Computed values

formula  system  method  remark  result
mono-H-terminated Si(111), one H per top-layer Si  etch step (*Si)GeBr3 + HF(g) → *SiH + GeBr3F(g) (HF breaking the last Ge-Si back bond), surface unit cell of 1.15 nm²  RPBE//r²SCAN+rVV10  not checked against measurements  E_ads before reaction (negative = bound) -0.05 eV; energy of the separated products relative to the separated reactants -0.34 eV; reaction energy from the separated reactants to the adsorbed products, before desorption -0.16 eV; desorption energy (E_des) of the gas-phase product -0.18 eV
OH-terminated α-cristobalite SiO2(101), 4.9 single SiOH/nm²  reaction O-MoOCl3* + NH3 → O-MoOCl2(NH2)* + HCl (co-reactant's ligand exchange; following O-H* + MoOCl4 → O-MoOCl3* + HCl; the grafted Mo is bonded to one O of the surface), surface cell area 1.63 nm²  rev-vdW-DF2//r²SCAN+rVV10  not checked against measurements  E_ads before reaction (negative = bound) -1.04 eV; reaction energy with both reactants and products at infinite separation 0.61 eV; ΔE_rxn from the separated reactants to the separated products, at the most favourable site found 0.24 eV